Calculated properties

## Sr2Pt2Ga [Immm]
DFT-r2SCAN results
distance between the nearest platinum and gallium atoms: 2.58 angstrom
distance between the nearest strontium and platinum atoms: 3.19 angstrom

## La4Sn2O [I4/mmm]
DFT-r2SCAN results
Bader volume averaged over La sites: 25.9 Å^3
Bader volume averaged over Sn sites: 46.5 Å^3
Bader volume averaged over O sites: 13.8 Å^3

## Nb3I7Cl [P3m1]
r2SCAN+rVV10 results
average Bader charge of Nb: 1.28 e
average Bader charge of I: -0.45 e
average Bader charge of Cl: -0.66 e

## matlockite-type PbIF
r2SCAN+rVV10 shifted to the HSE06 gap results
long-wavelength index of refraction: 2.34
optical permittivity ε_opt: 5.49
real part of the complex refractive index at 589 nm: 2.47
long-wavelength Δn: 0.263
refractive-index anisotropy at 589 nm: 0.323
photon energy at which the direct absorption coefficient reaches 1 μm⁻¹: 3.62 eV

## Li3Ni2Co2O8 [P-1]
r2SCAN+U shifted to the HSE06 gap results
index of refraction at 589 nm for light polarized 48° from the c-axis: 2.82
n (λ = 589 nm, E at 22° to b): 2.86
refractive index at 589 nm in a direction 30° from the a axis: 3.42

## Sc6As3P2Te [C2/m]
DFT-r2SCAN results
R(450 nm): 40 %
R(550 nm): 40 %
R(633 nm): 39 %
R(650 nm): 39 %

## Sc3TiO6 [P-1]
r2SCAN+U shifted to the HSE06 gap results
long-wavelength index of refraction: 2.06
optical permittivity ε_opt: 4.23
real part of the complex refractive index at 589 nm: 2.13
long-wavelength Δn: 0.021
refractive-index anisotropy at 589 nm: 0.046
photon energy at which the direct absorption coefficient reaches 1 μm⁻¹: 2.46 eV

## Ca2Cu3P4 [Ibam]
DFT-r2SCAN results
real part of the relative permittivity at 633 nm: 8.8
imaginary part of the dielectric constant at a wavelength of 633 nm: 10

## Sr3ZnAl4O10 [Pca2_1]
DFT-r2SCAN results
average Bader charge of Sr: 1.63 e
average Bader charge of Zn: 1.28 e
average Bader charge of Al: 2.55 e
average Bader charge of O: -1.64 e

## Ca3PdPt2 [Cmmm]
DFT-r2SCAN results
real part of the relative permittivity at 633 nm: -14
imaginary part of the dielectric constant at a wavelength of 633 nm: 12

## Na2Sb2(C2O4)F6 [C2/c]
DFT-r2SCAN results
average Bader charge of Na: 0.91 e
average Bader charge of Sb: 2.19 e
average Bader charge of C: 1.75 e
average Bader charge of O: -1.26 e
average Bader charge of F: -0.77 e

## Y6ZnS4 [Cmcm]
DFT-r2SCAN results
(ρλ)_max (worst transport axis): 30.2 ×10⁻¹⁶ Ω m²

## In5Bi2 [C2/m]
r2SCAN+rVV10 results
In 5s orbital occupancy per atom: 1.3
occupied In 5s band center relative to the Fermi level: -4.85 eV
In 5p orbital occupancy per atom: 1.7
Bi 6s orbital occupancy per atom: 1.7
occupied Bi 6s band center relative to the Fermi level: -10.70 eV
Bi 6p orbital occupancy per atom: 3.2

## LaBi2O4I [P4/mmm]
DFT-r2SCAN results
B0: 66 GPa

## Na2USnTe4 [P2/m]
r2SCAN+rVV10 results
Bader volume averaged over Na sites: 10.3 Å^3
Bader volume averaged over U sites: 23.2 Å^3
Bader volume averaged over Sn sites: 25.2 Å^3
Bader volume averaged over Te sites: 46.9 Å^3

## MnScCl5 [C2/c]
r2SCAN+U+rVV10 results
heat of formation: -2.0 eV/atom